Simulation summary

Cs2PuO5 (space group P4/mmm, #123) by r²SCAN+rVV10 -> effective hole mass parallel to the ab plane 3.2 m_e, mh* along c 2.9 m_e
LiCo5S8 (space group F-43m) by r2SCAN -> shear modulus G 40.2 GPa, Young's modulus E 106 GPa, transverse contraction ratio 0.32, ρ 4.32 g cm⁻³, bulk modulus 97.9 GPa, universal anisotropy index (5G_V/GR + KV/KR − 6) 0.01
InSn4Te5 (space group Immm, #71) by r²SCAN+rVV10 -> free-carrier plasma frequency 2.79 eV, Fermi velocity vF (rms) 6.11 ×10⁵ m/s, ρλ 42.8 ×10⁻¹⁶ Ω m², lowest Drude plasma frequency 2.66 eV, maximum plasma frequency 2.91 eV, best-axis ρλ 40.8 ×10⁻¹⁶ Ω m²
Pu2Ni4GaSi3 (space group P-4m2, #115) by r2SCAN -> electron occupation of the 6d subshell per plutonium atom 2.8, centroid of the occupied Pu 6d PDOS (EF = 0) -3.43 eV, electron occupation of the 5f subshell per plutonium atom 5.2, centroid of the occupied Pu 5f PDOS (EF = 0) -1.27 eV, electron occupation of the 3d subshell per nickel atom 8.8, centroid of the occupied Ni 3d PDOS (EF = 0) -2.27 eV
NiPtSb4 (space group P2/m, #10) by r2SCAN -> electron occupation of the 5p subshell per antimony atom 3.3, centroid of the occupied Sb 5p PDOS (EF = 0) -3.52 eV
CeMgS3 (space group P21/m, #11) by HSE06 -> calculated VBM–CBM gap 0.80 eV
CsTl2PaI8 (space group P2/m, #10) by r²SCAN+rVV10 -> hull distance 53 meV/atom, cohesion energy 3.03 eV per atom, ρ 5.35 g cm⁻³, formation energy E_f calculated with spin–orbit coupling (SOC) -1.009 eV per atom
Zr2TiGa (space group P4/mmm) by r2SCAN -> heat of formation -0.34 eV per atom
Ce2MnO4 (space group Fd-3m) by r²SCAN+U -> ΔE to next VB (same spin) 0.12 eV
C8H16CuN8Ni (space group P-1) by r²SCAN+rVV10 -> C11 26.6 GPa, C12 10.5 GPa, C13 14.5 GPa, C22 16.5 GPa, C23 10.2 GPa, C33 27.9 GPa
Sc4Sb2O (space group I4/mmm, #139) by r2SCAN -> atomic volume 20.0 Å^3/atom
K3Y2BiO6 (space group C2/m) by r2SCAN -> heat of formation -2.48 eV per atom
Mg6NiMnO8 (space group P4/mmm, #123) by r²SCAN+U -> band gap pressure coefficient -12.2 meV/GPa, calculated dE_g/d ln V 2.07 eV, d ln μ/d ln V of the magnetic moment μ 0.08, bulk modulus 169 GPa
FrIn5S8 (space group C2/m, #12) by HSE06 -> calculated minimum direct energy gap 2.32 eV, calculated electronic band gap Eg with SOC included 2.26 eV, calculated minimum direct band gap with spin-orbit coupling 2.32 eV
Cu2Co(AsO4)2 (space group P-1, #2) by HSE06 -> calculated minimum direct energy gap 3.56 eV
Rh4ZnB3 (space group Pmmm) by r2SCAN -> reflectance at a wavelength of 450 nm 41 %, reflectance at a wavelength of 550 nm 45 %, reflectance at a wavelength of 633 nm 48 %, reflectance at a wavelength of 650 nm 49 %